Computed values

With HSE06-D3(BJ) on r2SCAN+rVV10 geometries, we obtain for one H atom on free-standing monolayer h-BN with a four-atom hole (one N and its three neighbours) whose 6 rim atoms each carry one H (at the transition state for passing through) (remark: changing places with one of the sheet's atoms may be far easier) a net spin magnetic moment μ_s of 1 μB and a calculated band gap at Γ for a periodic sheet of 74 atoms of 3.15 eV.
With DFT (r2SCAN), we obtain for a free-standing 0.63 nm diameter [100] nanowire of Pt2Si (I4/mmm) (8 atoms per repeat, as Pt5Si3) (remark: partly reconstructed from the ideal cut) an electronic DOS per atom at the Fermi energy (smearing applied, Fermi energy in the bandgap) of 0.173 states/(eV atom).
Calculations on a surface Pt atom (bonded to 9 Pt, and to N of the adsorbate; 0.2 Å above the adsorbate-free surface's top heavy atom; one of 2 alike) beside the adsorbed product of the step SiMe3* → SiMe2* + Me* (earlier: SiMe3(NMe2) dissociates at its bond to NMe2) on pristine platinum (111) substrate (coverage 0.94 per nm²) with r2SCAN+rVV10 (remark: the program warned about the relaxation's electronic state; the product may have lower forms) yield a Pt-Pt bond length (min) of 2.75 Å, a largest bond length d(Pt–Pt) of 2.98 Å and a Pt(surface)-N(adsorbate) bond distance of 2.13 Å.
Calculations on hydroxylated α-Al2O3(1-102), with 4.1 terminal OH and 4.1 bridging OH per nm², after adsorbing 4.9 HCl per nm² (1.22 nm² cell) with r2SCAN+rVV10 (remark: the starting surface has a lower form) yield a Q_Bader (mean) of added Cl bound to 1 Al of -0.79 e and a r(Cl-Al), average bond length for added Cl atoms bonded to 1 Al of 2.278 Å.
Calculations on a C atom (in C4H13N2Si; bonded to 3 H and N; one of 4 alike) of the adsorbed product of the step O-H* + SiH(NMe2)3 → O-SiH(NMe2)2* + HNMe2 on (0001)-oriented wurtzite-phase ZnO, surface-hydroxylated to 5.6 bridging OH groups/nm² (coverage 0.92 per nm²) with r2SCAN ΔSCF on r2SCAN+rVV10 geometries (remark: its lab check passed, but had no case like this; the slab has an unscreened polarization field; the slab's own field lowers the top's lines by roughly 0.2 eV against the substrate's; the product may have lower forms) yield a binding energy E_b of the carbon 1s level with respect to the vacuum level of the surface without adsorbates (calibrated to one measured line) of 289.50 eV.
With HSE06 on r2SCAN geometries, we obtain for a Ga atom (bonded to 4 O; 3.07 Å from the defect) at an O vacancy with one H 2.6 Å away (charge -1; as H on metal; the missing O was bonded to 1 Ga and 2 Zn; the metals nearest to the vacant site are Zn at 1.4 Å, Zn at 1.5 Å, Zn at 1.8 Å, Ga at 2.5 Å and Zn at 2.9 Å) in a-GaZnO (Ga:Zn = 1:5) (remark: such values missed their lab check; a learned potential made the glass; it may ionize in a larger cell; metals trap two of the electrons, and in HSE06 such forms are almost never as stable as charge +1) a NQCC C_Q for Ga-71 of 9.8 MHz.
Calculations on a large two-dimensional adatom island on the (110) face of Cu (Fm-3m, no. 225) (unreconstructed, Wulff shape at 0 K from the step along [1-10], the step along [1-12] and the step along [001]) with DFT (PBEsol) (remark: the same calculation in r2SCAN+rVV10 missed its lab check; not converged with the slab's thickness or the k-mesh; sensitive to numerical error, as the lowest step costs so little) yield a maximum-to-minimum width ratio of the island of 15.93 and an island perimeter fraction of [001]-oriented steps of 6 %.
Calculations on the reaction SiH3CH3* → SiH2CH3* + H* on Si-terminated TaSi2(10-12) precovered with 11.8 Si per nm² (1.53 nm² cell) with r2SCAN+rVV10//rev-vdW-DF2 (remark: the same calculation in rev-vdW-DF2 missed its lab check on clean surfaces' barriers) yield an energy barrier for the surface reaction from the adsorbed initial state of 0.53 eV, a reverse barrier referenced to the products adsorbed separately of 1.92 eV and an E_TS − E(gas-phase reactant) of 0.13 eV.
With DD-r2SCAN, we obtain for B on C's site next to Sc on Si's site in 4H-SiC (P63mc) (in its lowest form at each charge) (remark: the pair may not be bound; its two charges lie on unlike sites or axes; not checked against measurements) a trap level E_t − E_v (-1/-2) of 2.62 eV, a linear pressure coefficient of ε(-1/-2) − E_VBM of 7 meV/GPa and a ∂(E_CBM − ε(-1/-2))/∂P of -4 meV/GPa.
With DFT (PBEsol), we obtain for the band of the symmetric C-H stretch of CH3 bonded to Si (3 modes per cell) at the reacting site after the step S-H* + SiMe3(NMe2) → S-SiMe3* + HNMe2 on zincblende ZnS(110) surface with one H2S adsorbed per surface Zn atom and 1/3 of the molecules dissociated to SH + H (1.2 nm² cell) (remark: not checked against measurements; the product may have lower forms; rough, from few k-points) an infrared band strength per cell, summed over the two in-plane axes of 4.1 km/mol.
Calculations on subsurface interstitial F under the W(110) surface (the most weakly bound atom of an adsorbed layer of 10.5 F atoms/nm² (6 per cell), with the others left on the surface, most stable site up to 2.15 Å deep) with rev-vdW-DF2 yield a maximum displacement d_max of any host atom in response to all F in the supercell of 0.70 Å and an energy cost of the host-lattice distortion caused by all F atoms in the cell together of 3.52 eV.
Calculations on O(i) diffusion in CW2 (P-31m, no. 162) (in the fastest direction, within the (001) plane, under 1 bar of O2, as if the solution stayed dilute and no compound formed) with r2SCAN + harmonic transition-state theory (remark: not checked against measurements) yield a log10 permeability in atoms/(m·s) at 800 °C of 14.5.
Calculations on Sn/Rh(100) (single adatom) with transition-state theory on RPBE with r2SCAN+rVV10's prefactor (remark: the same calculation in r2SCAN+rVV10 missed its lab check on barriers) yield a site-to-site jump frequency per path along the easiest direction at 25 °C of 75 s⁻¹, a site-to-site jump frequency per path along the easiest direction at 100 °C of 10000 s⁻¹, a site-to-site jump frequency per path along the easiest direction at 250 °C of 2.6e+06 s⁻¹ and a site-to-site jump frequency per path along the easiest direction at 400 °C of 5.8e+07 s⁻¹.
With ωB97M-V//r2SCAN+rVV10, we obtain for the reaction Sc(NMe2)2* + F* → Sc vacancy + ScF(NMe2)2(g) at a top Sc atom (originally bonded to 6 F) on ScF3(100) surface at a six-coordinate site (1.62 nm² cell) (remark: not checked against measurements; a state may be metastable; includes a rearrangement of the surface; the vacancy's form may be peculiar to r2SCAN+rVV10) a desorption energy (E_des) of the etch product of 4.84 eV.
Calculations on a C atom (in C5H5; bonded to H and 2 C, and to Al of the surface) of the adsorbed product of the step CoCp2 → Co(C5H5)* + C5H5* on pristine aluminum (111) substrate (coverage 0.91 per nm²) with RPBE ΔSCF on r2SCAN+rVV10 geometries (remark: not checked against measurements; the product may have lower forms) yield a XPS chemical shift of C 1s vs. C bonded to 4 H in CH4(g) (adsorbate-free surface work function added) of -2.66 eV.
With DD-RSH-CAM, we obtain for Na at the Ge position in ordered GeSe0.75S0.25 (P-1, no. 2) (an ordered alloy, on the 2i site with 1 S + 2 Se neighbours at a mean 2.53 Å) (remark: this method missed its lab check) a maximum stable charge state, q_max of 0.00 e and a lowest charge state that is stable of -1 e.
Calculations on randomly distributed Re_Ti substitutional defects in Si2Ti (Fddd, no. 70) (11.9 per 100 lattice sites, or 36% of the Ti sites) with LDA on PBEsol geometries yield an electronic density of states at the Fermi energy, N(E_F) of 0.35 states/(eV atom).
Calculations on an N atom (bonded to 2 H and N) of intact adsorbed N2H4 on adsorbate-free β-Si3N4(0001) (coverage 0.67 per nm²) with r2SCAN ΔSCF on r2SCAN+rVV10 geometries (remark: not checked against measurements; the surface is metastable, as it has a lower form) yield a chemical shift ΔE_b of the nitrogen 1s binding energy relative to nitrogen bonded to 2 hydrogen atoms and to nitrogen in N2H4 vapour of 0.40 eV, an initial-state N 1s binding energy shift with respect to N bound to 2 H and another N in gaseous N2H4 of 1.96 eV and a core-hole screening contribution to the N 1s binding energy shift with respect to N bound to 2 H and another N in gaseous N2H4 of -1.56 eV.
With r2SCAN-D4/SMD//B3LYP-D4 with 12 explicit outer waters, we obtain for the acid dissociation [FeCl3(H2O)3] ⇌ [FeCl3(OH)(H2O)]⁻ + H2O + H⁺ in aqueous solution (remark: the same calculation in ωB97M-V/SMD missed its lab check; the method's mean absolute error on like measurements is 2.6 log units) a −log K_a at 25 °C of 4.5.
With DFT (r2SCAN), we obtain for an In atom (bonded to 5 O; 2.90 Å from the defect) at interstitial H (charge -1; as a hydroxyl; nearest metals Ga at 2.3 Å, In at 2.7 Å, Zn at 2.7 Å, In at 2.9 Å and In at 3.0 Å) in amorphous InGaZnO_x (In/Ga/Zn molar ratio 2/1/3) (remark: not checked against measurements; a learned potential made the glass; the structure isn't a minimum in HSE06; it may ionize in a larger cell; metals trap two of the electrons, and in HSE06 such forms are almost never as stable as charge +1; without the cell's charged background, about 0.2 eV higher per unit of positive charge; with the core hole its sign may differ) an In 1s binding energy shift in the initial-state approximation, relative to the In mean in the pristine film of 0.23 eV and an initial-state In 1s core-level shift (CLS) from the same atom's binding energy in the pristine structure of 0.04 eV.
With HSE06-D3(BJ) on r2SCAN+rVV10 geometries, we obtain for one B atom on a free-standing h-BN sheet one atomic layer thick with a hole made by removing one six-membered ring, its 6 edge atoms each bearing a single H (remark: r2SCAN+rVV10 missed the one such barrier measured; bonds of the sheet break open; a trap on the path costs more to leave; changing places with one of the sheet's atoms may be far easier; partly strain, at r2SCAN+rVV10's lattice constant) a penetration barrier through the sheet from the landing site of 1.10 eV.
Calculations on vanadium diffusing by the vacancy mechanism in AlCTi2 (P6_3/mmc, no. 194) (starting from V on Al's site and a vacancy of Al, whose lowest pair has V moved to Ti's site) with optB86b-vdW on r2SCAN geometries (remark: the same calculation in r2SCAN missed its lab check; an upper bound) yield an activation energy of diffusion at a fixed vacancy concentration of 0.82 eV.
With HISS, we obtain for interstitial H near the interface of HfO2 on Ge(001) (0.2 Å into the amorphous HfO2 from interface 1, the upper (001) face of Ge against HfO2, bonded to 1 O at charge +1, bonded to 1 O at charge -1) (remark: one site in one model; a metastable level in HSE06; includes a wider rearrangement of the stack; the H stays a proton, with its electrons on the stack's own atoms; the same calculation in HSE06 missed its lab check) a Fermi energy relative to the Ge VBM at which charge states 0 and -1 are equally stable of 0.61 eV.
Calculations on the etch step O3(g) → O (on 1 Se) + O2 (near the surface, with no covalent bond to it) (O3 breaking its O-O bond) on single-layer WSe2 (1.51 nm² cell) with transition-state theory on HSE06-D3(BJ)//r2SCAN+rVV10 (remark: not checked against measurements; a spin crossing wasn't calculated) yield a log10 of the pseudo-first-order rate constant in s⁻¹ per free site, from the gas at 1 Torr and 25 °C of -9.8, a log10 of the pseudo-first-order rate constant in s⁻¹ per free site, from the gas at 1 Torr and 250 °C of -4.3 and a log10 of the pseudo-first-order rate constant in s⁻¹ per free site, from the gas at 1 Torr and 600 °C of -1.1.